Calculated properties

Task: estimate the r2SCAN result for tetragonal Cu$_3$Ge (copper germanide) [No. 139].
Answer: density 8.84 g/cm³, energy above competing phases 40 meV/atom, cohesive energy 3.85 eV/atom and states at Fermi level 0.26 per eV per atom

Task: estimate the r2SCAN+rVV10 result for rhombohedral Ca1 N2 Sn1 [No. 166].
Answer: density 5.98 g/cm³, energy above competing phases -129 meV/atom and cohesive energy 4.52 eV/atom

Task: estimate the r2SCAN+rVV10 result for orthorhombic B2 C2 Mg1 [No. 64].
Answer: density 2.45 g/cm³, energy above competing phases -115 meV/atom and cohesive energy 6.19 eV/atom

Task: estimate the r2SCAN+rVV10 result for trigonal Mo2 N6 Pd2 Ta5 [No. 156].
Answer: density 13.36 g/cm³, energy above competing phases 54 meV/atom, cohesive energy 7.10 eV/atom and states at Fermi level 0.31 per eV per atom

Task: estimate the r2SCAN result for orthorhombic H5 K1 Zn2 [No. 62].
Answer: density 2.51 g/cm³, energy above competing phases 19 meV/atom and cohesive energy 2.07 eV/atom

Q: What does r2SCAN give for LaP3O9 [C2221]?
A: The density is 3.42 g/cm³, the energy above competing phases is -10 meV/atom and the cohesive energy is 5.78 eV/atom.
When LaP3O9 (amorphous) is measured, the density is 3.26 g/cm³ (melt-quenched glass).

Q: What does r2SCAN give for Ba3TeO6 [P21/c]?
A: The density is 6.19 g/cm³, the energy above competing phases is 16 meV/atom and the cohesive energy is 5.02 eV/atom.

Q: What does r2SCANh give for orthorhombic Ga16 Ge1 O40 Sn7 [No. 25]?
A: The density is 5.95 g/cm³ and the energy above competing phases is 85 meV/atom.

Task: estimate the r2SCAN result for orthorhombic MgMoO$_4$ (magnesium molybdate) [No. 63].
Answer: density 3.90 g/cm³, energy above competing phases 8 meV/atom and cohesive energy 5.60 eV/atom

Q: What does r2SCAN+rVV10 give for hexagonal Ir3 Mo3 Pt1 [No. 176]?
A: The density is 17.12 g/cm³, the energy above competing phases is 85 meV/atom, the cohesive energy is 6.97 eV/atom and the states at Fermi level is 0.76 per eV per atom.

Q: What does r2SCAN+rVV10 give for trigonal Cd6 S1 Te5 [No. 156]?
A: The density is 5.66 g/cm³, the energy above competing phases is 27 meV/atom and the cohesive energy is 2.50 eV/atom.

Q: What does r2SCAN give for tetragonal ordered Sn$_{0.1}$Ge$_{0.2}$Si$_{0.7}$ [No. 119]?
A: The density is 3.49 g/cm³, the energy above competing phases is 51 meV/atom and the cohesive energy is 4.32 eV/atom.

Task: estimate the r2SCAN result for Pt6CuGe [Fm-3m].
Answer: density 18.33 g/cm³, cohesive energy 5.42 eV/atom and states at Fermi level 0.759 per eV per atom

Q: What does r2SCAN give for Na15CuSi16O16N16 [P1]?
A: The density is 3.01 g/cm³ and the energy above competing phases is 28 meV/atom.

Q: What does r2SCAN+rVV10 give for monoclinic Br12 Sc2 Sn3 [No. 11]?
A: The density is 4.29 g/cm³, the energy above competing phases is 35 meV/atom and the cohesive energy is 3.48 eV/atom.

Task: estimate the r2SCAN result for triclinic Al9 Cu1 N32 V8 Zn14 [No. 1].
Answer: density 4.84 g/cm³, energy above competing phases 20 meV/atom and cohesive energy 4.74 eV/atom

Q: What does r2SCAN give for MgPd4 [I4/m]?
A: The density is 9.87 g/cm³, the energy above competing phases is 1 meV/atom, the cohesive energy is 4.01 eV/atom and the states at Fermi level is 0.99 per eV per atom.

Task: estimate the r2SCAN+rVV10 result for palmierite-type Ba$_3$Nb$_2$O$_8$.
Answer: density 5.41 g/cm³, energy above competing phases 45 meV/atom and cohesive energy 6.51 eV/atom

Q: What does r2SCAN+rVV10 give for monoclinic H2 Mg1 O4 Sn1 [No. 6]?
A: The density is 4.40 g/cm³, the energy above competing phases is 78 meV/atom and the cohesive energy is 4.52 eV/atom.

Task: estimate the r2SCAN+U result for hexagonal Ca3 Mo6 Na7 O25 [No. 174].
Answer: density 3.26 g/cm³ and energy above competing phases 85 meV/atom

Q: What does r2SCAN+rVV10 give for triclinic In1 Mg7 Mo1 Sb16 Sn7 [No. 1]?
A: The density is 4.80 g/cm³, the energy above competing phases is 102 meV/atom, the cohesive energy is 2.92 eV/atom and the states at Fermi level is 0.08 per eV per atom.

Task: estimate the r2SCAN result for orthorhombic Os3 Si1 Ti2 [No. 63].
Answer: density 13.83 g/cm³ and cohesive energy 7.14 eV/atom

Task: estimate the r2SCAN+rVV10 result for rhombohedral As4 Cs1 Ge2 Ru8 Ta7 Te2 [No. 166].
Answer: density 10.35 g/cm³, energy above competing phases 110 meV/atom, cohesive energy 6.21 eV/atom and states at Fermi level 0.69 per eV per atom

Q: What does r2SCAN+rVV10 give for orthorhombic Zn$_2$SbN$_3$ (zinc antimony nitride) [No. 44]?
A: The density is 6.36 g/cm³ and the cohesive energy is 3.42 eV/atom.